DFT results

Crystal; System; Method; Remark; Result
amorphous InGaZnO4 of low density (5.53 g/cm³); "O atom (bonded to 1 In and 2 Ga; 2.64 Å from the defect) at an O vacancy (charge 0; the missing O was bonded to 2 In and 1 Ga; nearest metals Ga at 1.8 Å, In at 1.8 Å, In at 2.7 Å, Ga at 2.9 Å and Zn at 3.3 Å)"; HSE06 on r2SCAN geometries; "such values missed their lab check; a learned potential made the glass"; ¹⁷O C_Q 5.75 MHz
amorphous oxide with a metal composition of In:Ga:Zn = 2:1:1; "O atom (bonded to 1 In, 1 Ga and 2 Zn; 3.13 Å from the defect) at an O vacancy holding one H (charge -1; as H on metal; the missing O was bonded to 2 In and 2 Zn; nearest metals Zn at 1.5 Å, In at 2.1 Å, In at 2.2 Å, Zn at 2.4 Å and In at 3.4 Å)"; LAK on r2SCAN geometries; "such values missed their lab check; a learned potential made the glass; it may ionize in a larger cell; metals trap two of the electrons, and in HSE06 such forms are almost never as stable as charge +1"; ¹⁷O C_Q -1.80 MHz
amorphous oxide with a metal composition of In:Ga:Zn = 4:1:1; O atom (bonded to 2 In, 1 Ga and 1 Zn at 1.89 to 2.37 Å), quenched sample no. 2, free of defects; DFT-r2SCAN; "such values missed their lab check; a learned potential made the glass"; "¹⁷O C_Q 1.00 MHz; quadrupolar asymmetry 0.86"
amorphous form of In2O3; O atom (bonded to 4 In at 2.14 to 2.25 Å), quenched sample no. 4, free of defects; r2SCAN with semicore states; "such values missed their lab check; a learned potential made the glass"; ¹⁷O C_Q 2.57 MHz
amorphous In-Ga-Zn oxide (In:Ga:Zn = 4:2:3); "O atom (bonded to 3 In and 1 Zn; 3.32 Å from the defect) at an O vacancy (charge +2; the missing O was bonded to 3 In; nearest metals In at 2.3 Å, In at 2.4 Å, In at 2.7 Å, Ga at 3.0 Å and Zn at 3.1 Å)"; LAK on r2SCAN geometries; "such values missed their lab check; a learned potential made the glass; includes a lasting rearrangement of the glass"; ¹⁷O C_Q -4.29 MHz
amorphous oxide with a metal composition of In:Ga:Zn = 1:3:2; "O atom (bonded to 1 In and 3 Zn; 3.98 Å from the defect) at an O vacancy holding one H (charge -1; as H on metal; the missing O was bonded to 1 In and 3 Ga; nearest metals Ga at 1.8 Å, Ga at 2.2 Å, In at 2.2 Å, Ga at 2.4 Å and Ga at 3.0 Å)"; HSE06 on r2SCAN geometries; "such values missed their lab check; a learned potential made the glass; metals trap two of the electrons, and in HSE06 such forms are almost never as stable as charge +1; includes a lasting rearrangement of the glass"; ¹⁷O C_Q 1.94 MHz
amorphous oxide with a metal composition of In:Ga:Zn = 10:1:1; "O atom (bonded to 2 In and 1 Ga; 2.82 Å from the defect) at an O vacancy holding two H (charge +2; as one H on metal and a hydroxyl; the missing O was bonded to 3 In; nearest metals In at 1.8 Å, In at 2.3 Å, In at 2.3 Å, In at 3.2 Å and In at 3.6 Å)"; HSE06 on r2SCAN geometries; "such values missed their lab check; a learned potential made the glass"; ¹⁷O C_Q 3.48 MHz
Ga-Zn-O in the amorphous phase (Ga:Zn at. ratio 2:1); "O atom (bonded to 2 Ga and 1 Zn; 2.44 Å from the defect) at interstitial H (charge -1; as a hydroxyl; nearest metals Ga at 2.5 Å, Ga at 2.5 Å, Zn at 2.6 Å, Zn at 2.7 Å and Ga at 3.1 Å)"; LAK on r2SCAN geometries; "such values missed their lab check; a learned potential made the glass; metals trap two of the electrons, and in HSE06 such forms are almost never as stable as charge +1; includes a lasting rearrangement of the glass"; ¹⁷O C_Q 4.72 MHz
amorphous oxide with a metal composition of In:Ga:Zn = 2:1:2; "O atom (bonded to 1 In, 1 Ga and 1 Zn; 3.50 Å from the defect) at an O vacancy holding two H (charge 0; as two H on metals; the missing O was bonded to 2 In and 2 Zn; nearest metals In at 2.2 Å, In at 2.2 Å, Zn at 2.6 Å, Zn at 3.1 Å and In at 3.7 Å)"; LAK on r2SCAN geometries; "such values missed their lab check; a learned potential made the glass"; ¹⁷O C_Q 3.80 MHz
amorphous oxide with a metal composition of In:Ga:Zn = 1:2:1; "O atom (bonded to 1 Ga and 3 Zn; 2.78 Å from the defect) at interstitial H (charge -1; as H on metal; nearest metals Zn at 1.7 Å, In at 2.0 Å, In at 2.6 Å, Zn at 3.0 Å and Ga at 3.1 Å)"; DFT-r2SCAN; "such values missed their lab check; a learned potential made the glass; usually not the lowest form at this charge; the sign means little, as η is near 1"; "¹⁷O C_Q 1.87 MHz; quadrupolar asymmetry 0.93"
amorphous oxide with a metal composition of In:Ga:Zn = 3:2:1; O atom (bonded to 1 In, 1 Ga and 2 Zn at 2.04 to 2.24 Å), quenched sample no. 2, free of defects; HSE06 on r2SCAN geometries; "such values missed their lab check; a learned potential made the glass"; ¹⁷O C_Q -1.18 MHz
In-Zn-O in the amorphous phase (In:Zn at. ratio 1:3); "O atom (bonded to 1 In and 3 Zn; 3.48 Å from the defect) at an O vacancy holding one H (charge -1; as H on metal; the missing O was bonded to 1 In and 3 Zn; nearest metals Zn at 1.5 Å, Zn at 1.7 Å, Zn at 1.8 Å, Zn at 2.6 Å and Zn at 2.9 Å)"; HSE06 on r2SCAN geometries; "such values missed their lab check; a learned potential made the glass; metals trap two of the electrons, and in HSE06 such forms are almost never as stable as charge +1; the sign means little, as η is near 1"; ¹⁷O C_Q 2.23 MHz
In-Ga-O in the amorphous phase (In:Ga at. ratio 2:1); "O atom (bonded to 2 In and 1 Ga; to 3 In and 1 Ga without the defect; 3.94 Å from the defect) at interstitial H (charge +1; as a hydroxyl; nearest metals In at 2.6 Å, In at 2.6 Å, In at 2.9 Å, In at 3.2 Å and Ga at 3.4 Å)"; DFT-r2SCAN; "such values missed their lab check; a learned potential made the glass"; "¹⁷O C_Q 4.41 MHz; quadrupolar asymmetry 0.63"